{"compound": "Cs2LiMnH6", "space_group": "P-3", "system": "neutral H interstitial, 30-atom cell", "method": "DFT-HSE06", "calculated widest gap in the density of states around E_F [eV]": 2.871, "calculated ε(lowest unoccupied) − ε(highest occupied) [eV]": 2.871, "total spin moment per cell [μ_B]": 5, "maximum site-projected spin moment [μ_B]": 2.143}
{"compound": "ZrTiCu2Si4", "space_group": "No. 99", "method": "DFT-r2SCAN", "volume [Å³ per atom]": 15}
{"compound": "Ca4CdCu3O8", "space_group": "No. 139", "method": "AM05", "density of electronic states g(E) within roughly 0.4 eV on either side of the Fermi level [states/eV per atom]": 0.146}
{"compound": "Nb5Se4", "space_group": "No. 87", "system": "S substitutional on Se, 1/12 substitution", "method": "DFT-HSE06", "substitutional energy [eV]": -0.4}
{"compound": "vacancy-ordered double perovskite cesium hexabromotellurate", "space_group": "No. 225", "system": "Se substitutional on Br, 1/24 substitution", "method": "DFT-r2SCAN", "total spin moment per cell [μ_B]": 1, "maximum site-projected spin moment [μ_B]": 0.259}
{"compound": "MgAu4CuAl2", "space_group": "No. 166", "system": "neutral Mg vacancy, supercell size: 32 atoms", "method": "DFT-PBEsol", "density of electronic states g(E) within roughly 0.4 eV on either side of the Fermi level [states/eV per atom]": 0.295}
{"compound": "Mg2Ga2Al3 (110) surface", "space_group": "No. 12", "system": "film 11.2 angstroms in thickness", "method": "vdW-DF3-opt1", "workfunction [eV]": 3.8}
{"compound": "Zr2TiNi4Sb4", "space_group": "No. 121", "system": "neutral Zr vacancy, supercell size: 33 atoms, reference: pure elements", "method": "DFT-r2SCAN", "E_f [eV]": 4.0}
{"compound": "Ti5C4O (001) surface", "space_group": "No. 71", "system": "film 22.8 angstroms in thickness", "method": "r2SCAN+rVV10", "E_surf [J m⁻²]": 3.9}
{"compound": "Hf2VS4Te2", "space_group": "No. 12", "system": "2D sheet, 1-layer", "method": "BEEF-vdW", "magnetization M [Bohr magnetons per atom]": 0.2}
{"compound": "Sc5AsSe5", "space_group": "C2/m", "method": "r2SCAN+D3(BJ)-ATM+SOC", "remark": "doubtful: it includes the strain energy of another functional's geometry", "formation energy from the elements [eV per atom]": -1.9}
{"compound": "V3Se4", "space_group": "C2/m", "system": "(010) surface, 8.3 Å film", "method": "HSEsol", "remark": "not the ground state; doubtful", "workfunction [eV]": 5.0}